DFT results

Q: What does DFT-PBEsol give for Ti3Co13 [P-6m2]?
A: The density of states N(E) averaged over approximately EF ± 0.4 eV is 1.147 states/eV per atom, the spin polarization near the Fermi level is -38.70 % and the maximum atom-resolved spin moment is 1.574 Bohr magnetons.

Task: estimate the OFR2 result for HfNbF6 [P4/mmm] (P4/mmm atomic arrangement with 33% mixed pairs).
Answer: density of states N(E) averaged over approximately EF ± 0.4 eV 0.677 states/eV per atom and relative energy E_rel (reference: Fm-3m ordering) 11.25 meV per atom